DFT results

Within AM05, a neutral Hf interstitial in Hf3CrAl3Ge2 in P31m (27-atom cell) is found to have a DOS near EF (about ±0.4 eV) of 0.586 states/eV per atom.
Ga substituting for Co in V2Mn3CoSi2 in R3m (1 in 4) was studied in optB88-vdW, where its DOS near EF (about ±0.4 eV) equals 0.534 states/eV per atom.
Within PBEsol+D3(BJ), the CsAuTe(001) surface in Pmma (7.3 Å thin film) is found to have a theoretical band gap of 1.35 eV.
Within MACE-MPA-0 (machine-learned potential), the (10-10) surface of TaV2 in P63/mmc (13.1 Å film) is found to have a γ_surf of 2.49 J m-2.
Within DFT-r2SCAN, Pt at the Pd position (PtPd) (site 1 of 3) in Ca6Pd5 in C2/m (on 1 of 15 sublattice sites) is found to have a DOS near EF (about ±0.4 eV) of 0.357 states/eV per atom.
Within DFT-r2SCAN, Rh at the Fe position (RhFe) in CoFe in Pm-3m (on 1 of 16 sublattice sites) is found to have a DOS near EF (about ±0.4 eV) of 0.458 states/eV per atom, a spin polarisation of the electronic states near the Fermi level of -44.87 %, a total spin magnetic moment of the cell of 73.61 μB and a maximum spin magnetic moment on a single atom of 2.999 μB.
Within DFT-PBEsol, Ge at the Si position (GeSi) in Fe2Al3Si in Fd-3m (on 1 of 4 sublattice sites) is found to have an energy of substitution of 0.97 eV.
Within rVV10, an ultrathin sheet of Sn2PtSe6 in C2/m (layer count 1) is found to have an electron affinity of 4.90 eV.
Within DFT-PBEsol, the ScFeAl2(110) surface in P4/mmm (8.3 Å thin film) is found to have a DOS near EF (about ±0.2 eV) of 1.103 states/eV per atom, a spin polarisation of the electronic states near the Fermi level of -8.44 % and a maximum spin magnetic moment on a single atom of 1.783 μB.
P at the S position (PS) (site 1 of 3) in a sheet of Zr2S3Se (on 1 of 18 sublattice sites) was studied in r²SCAN+D3(BJ)-ATM, where its theoretical widest gap in the density of states around EF equals 1.095 eV and its theoretical E_LUMO − E_HOMO equals 0.000 eV.
A neutral C interstitial in Hf6ZrC3N4 in C2/m (42-atom cell) was studied in DFT-r2SCAN, where its DOS near EF (about ±0.4 eV) equals 0.237 states/eV per atom.
The (110) surface of pyrite-type MgTe2 in Pa-3 (9.9 Å film) was studied in DFT-PBEsol, where its theoretical Eg (direct) equals 1.005 eV.
the CaAs2(001) surface in Pnma (15.5 Å thin film) was studied in DFT-r2SCAN, where its γ_surf equals 0.74 J m-2.
Fe at the vanadium position (Fe_{V}) in VRh3 in Pm-3m (on 1 of 8 sublattice sites) was studied in DFT-r2SCAN, where its energy of substitution equals 1.12 eV.
Ir at the Hf position (IrHf) in scheelite-type HfGeO4 (on 1 of 10 sublattice sites) was studied in DD-RSH-CAM (remark: doubtful), where its theoretical widest gap in the density of states around EF equals 3.736 eV.
Within PET-MAD-S 1.6 (machine-learned potential), the ZnTe(100) surface in P42/mnm (18.5 Å thin film) is found to have a γ_surf of 0.21 J m-2. Experimentally, ZnTe (F-43m) has a surface energy of 0.56 J/m² ((110) face, fracture energy, fracture experiments).
Within HSE12, O at the B position (OB) in AlB2-type ScB2 in P6/mmm (on 1 of 16 sublattice sites) is found to have a DOS near EF (about ±0.4 eV) of 0.186 states/eV per atom.
Within DFT-PBEsol, a neutral Hf-site vacancy (VHf) in Sr4HfO6 in R-3c (44-atom supercell, elemental reference states) is found to have an E_f of 14.27 eV.
Within DFT (LDA), the CaNbIr2Al(100) surface in I-4m2 (4.1 Å thin film) is found to have a DOS near EF (about ±0.2 eV) of 0.830 states/eV per atom.
the Cs2Cu2SSe(010) surface in Amm2 (8.0 Å thin film) was studied in DFT-HSE06, where its theoretical band gap equals 1.28 eV.
Within DFT-PBEsol, Te at the S position (TeS) (next to 1 Cd and 3 Hg) in MgCdHg6S8 in P-42m (on 1 of 16 sublattice sites) is found to have an energy of substitution of 0.44 eV.
the MgScPtAu(110) surface in F-43m (6.9 Å thin film) was studied in DFT-r2SCAN, where its mean nearest-neighbour distance equals 2.744 angstrom, its separation of the film's two opposite outermost atomic planes equals 4.840 angstrom and its minimum distance between any two atoms equals 2.655 angstrom.
Within SG4, tetragonal KBH4 is found to have a formation energy from the elements of -0.34 eV atom⁻¹. As measured, KBH4 (cubic, Fm-3m) has a formation enthalpy of -227 kJ/mol.
the Pt4NiAu(110) surface in P4/mmm (7.8 Å thin film) was studied in WC, where its E_vac − EF equals 5.34 eV.